First-principles data

SevenNet-0+D3(BJ) (machine-learned potential) run on LiBiTi2O6 [P4/mmm] finished: bulk modulus = 185 GPa
GLLB-SC run on CdSe3Zn2 [P3m1, no. 156], uniaxial [11-20] strain of +1% finished: hole mass (harmonic mean over directions) = 0.351 m_e
HSE06 run on ZrSnS4, sheet, +2% uniaxial strain in its plane, at right angles to a shortest lattice vector finished: ionization potential = 7.22 eV
r2SCAN+D3(BJ) run on InScSe3 [P3m1, no. 156] finished: density = 4.756 g/cm³, mean distance to the nearest neighbour = 2.584 Å, lattice constant a = 4.056 Å, lattice constant c = 9.721 Å, mean distance from the Se site to its first shell of neighbours = 2.607 Å
TPSS run on Ti3VO8 [Cmmm], +2.4% biaxial strain in the (001) plane finished: largest spin moment on one atom = 0.853 μB
PBE+U run on MnNaO3Tl2 [P42/mnm, no. 136] finished: formation energy = -1.32 eV per atom
PBE+D3(BJ) run on MoS3Se3W2 [Cm, no. 8], biaxial ε_∥ = -0.75%, (001) plane finished: volume = 18.4 Å³ per atom
r²SCAN run on TiMoAl [F-43m] finished: lattice constant a = 6.090 Å, density = 5.023 g/cm³, mean distance to the nearest neighbour = 2.637 Å